Relaxed structures from a DFT study of a neutral Bi atom on As's site in clean GaAs(111)B-2×2

They can include metastable forms and reference structures, such as a clean host or a free molecule. Learned potentials proposed many of the starting structures, and made any amorphous part.

A slab (As71BiGa60H18), relaxed in r2SCAN+rVV10 with the first 45 atoms held:
150
Lattice="13.834 0 0 6.917 11.9806 0 0 0 32.5" pbc="T T F"
H 12.394 0.087 6
H 0.795 1.204 6
H 7.562 2.704 6
H 5.477 4.08 6
H 7.712 5.197 6
H 14.479 6.697 6
H 12.394 8.073 6
H 14.628 9.191 6
H 7.562 10.691 6
As 0 0 6.51
As 6.917 3.994 6.51
As 13.834 7.987 6.51
H 6.917 0 7.4
H 3.458 1.997 7.4
H 10.375 1.997 7.4
H 13.834 3.994 7.4
H 3.459 5.99 7.4
H 10.376 5.99 7.4
H 6.917 7.987 7.4
H 10.376 9.984 7.4
H 17.293 9.984 7.4
Ga 0 0 8.97
Ga 6.917 0 8.97
Ga 3.458 1.997 8.97
Ga 10.375 1.997 8.97
Ga 6.917 3.994 8.97
Ga 13.834 3.994 8.97
Ga 3.459 5.99 8.97
Ga 10.376 5.99 8.97
Ga 6.917 7.987 8.97
Ga 13.834 7.987 8.97
Ga 10.376 9.984 8.97
Ga 17.293 9.984 8.97
As 2.306 0 9.785
As 9.223 0 9.785
As 5.764 1.997 9.785
As 12.681 1.997 9.785
As 2.306 3.994 9.785
As 9.223 3.994 9.785
As 5.764 5.99 9.785
As 12.681 5.99 9.785
As 9.223 7.987 9.785
As 16.14 7.987 9.785
As 5.764 9.984 9.785
As 12.681 9.984 9.785
Ga 2.29 0.017 12.232
Ga 5.786 2.012 12.233
Ga 12.703 1.983 12.233
Ga 9.207 3.978 12.232
Ga 16.129 3.997 12.207
Ga 5.779 5.971 12.235
Ga 12.696 6.001 12.233
Ga 9.221 7.988 12.209
Ga 16.094 7.987 12.232
Ga 5.779 10.005 12.235
Ga 12.696 9.974 12.233
Ga 16.129 11.978 12.207
As 4.618 0.005 13.027
As 11.519 0.003 13.019
As 4.602 3.991 13.019
As 11.535 3.989 13.027
As 8.086 5.978 13.043
As 11.524 7.987 13.019
As 18.423 7.987 12.986
As 8.086 9.996 13.043
As 8.075 1.982 13.079
As 14.992 2.012 13.079
As 14.984 5.98 13.079
As 14.984 9.994 13.079
Ga 4.613 3.996 15.441
Ga 11.526 7.988 15.441
Ga 18.291 7.988 15.434
Ga 18.447 11.979 15.441
Ga 4.644 0.021 15.498
Ga 8.072 1.959 15.532
Ga 14.989 2.035 15.532
Ga 11.561 3.974 15.498
Ga 8.148 5.855 15.475
Ga 14.954 5.974 15.532
Ga 14.954 10.001 15.532
Ga 8.148 10.119 15.475
As 13.809 0.048 16.306
As 3.478 2.02 16.296
As 10.394 1.974 16.296
As 6.892 3.945 16.306
As 10.434 5.983 16.297
As 17.268 5.951 16.296
As 13.803 7.987 16.305
As 10.433 9.991 16.297
As 17.267 10.024 16.296
As 6.912 0 16.394
As 13.83 3.993 16.394
Bi 6.911 7.987 16.417
Ga 10.409 1.948 18.74
Ga 3.492 2.047 18.74
Ga 3.49 5.948 18.745
Ga 10.405 6.035 18.746
Ga 13.773 7.987 18.746
Ga 10.404 9.94 18.746
Ga 17.324 10.027 18.745
Ga 13.78 -0.001 18.752
Ga 6.863 3.995 18.752
Ga 6.915 0 18.867
Ga 13.832 3.993 18.867
Ga 6.914 7.987 19.077
As 2.307 0.002 19.345
As 9.224 3.992 19.345
As 16.138 7.987 19.345
As 9.24 -0.001 19.666
As 5.757 2.01 19.676
As 12.674 1.983 19.677
As 2.323 3.994 19.666
As 5.741 5.95 19.734
As 12.674 6.003 19.677
As 9.27 7.987 19.723
As 12.674 9.971 19.677
As 19.575 10.024 19.734
Ga 9.219 4.002 21.713
Ga 16.148 7.988 21.713
Ga 9.22 11.975 21.713
Ga 9.413 0.006 22.157
Ga 12.582 1.837 22.165
Ga 5.665 2.157 22.164
Ga 2.495 3.988 22.157
Ga 5.655 5.802 22.211
Ga 12.592 6.156 22.165
Ga 9.44 7.988 22.203
Ga 12.592 9.818 22.165
Ga 19.49 10.172 22.211
As 1.193 1.919 22.715
As 8.111 2.075 22.714
As 11.44 3.998 22.717
As 8.113 5.917 22.737
As 15.036 6.064 22.714
As 18.36 7.987 22.739
As 15.035 9.911 22.715
As 8.114 10.058 22.736
As 11.441 11.976 22.717
As 11.511 0.028 23.374
As 4.594 3.964 23.374
As 11.56 7.986 23.374
As 3.746 0.013 25.036
As 1.596 1.255 25.035
As 8.513 2.74 25.034
As 10.663 3.981 25.036
As 8.513 5.223 25.048
As 15.409 6.745 25.034
As 17.558 7.987 25.05
As 15.409 9.229 25.034
As 8.513 10.752 25.048
